WC gives LiSbSe2 in R-3m a calculated band gap E_g of 0.55 eV. DFT (PBEsol) predicts that HfZr3CN3 in P3m1 (+2.25% [1-100]/[0001] shear strain) has a calculated band gap E_g of 0.00 eV. HSE03 gives Sr2FeNbO6 in P4/mmm a calculated band gap E_g of 0.00 eV. Measurements on Sr2FeNbO6 (cubic double perovskite, Fm-3m) find a band gap of 2.06 eV. DFT-LDA predicts that B2 TiRu (uniaxial [001] strain of +2%) has a calculated band gap E_g of 0.00 eV. When unstrained TiRu (B2, Pm-3m) is measured, the band gap is 0 eV (a metal, no gap). DFT-LDA gives GeTeO4 in Cmmm (under 10 GPa pressure) a calculated band gap E_g of 0.31 eV. GW (G0W0 from PBE) predicts that GaAlN2 in P3m1 has a calculated band gap E_g of 4.16 eV. PBE0 predicts that TiSiO4 in C2 has a calculated band gap E_g of 6.18 eV. HSE06@PBE predicts that Hf3SnO8 in P4/mmm has a calculated band gap E_g of 3.09 eV. LAK gives TaMoN2 in Imm2 a calculated band gap E_g of 0.00 eV. BLYP predicts that GeBi3SbSe7 in P3m1 has a calculated band gap E_g of 0.30 eV. optB86b-vdW gives Li2GeWO6 in R-3 ((10-10) plane strained biaxially by +1.2%) a calculated band gap E_g of 2.47 eV. HSE06+D3(BJ)-ATM predicts that Sc4InN5 in I4/mmm has a calculated band gap E_g of 1.26 eV.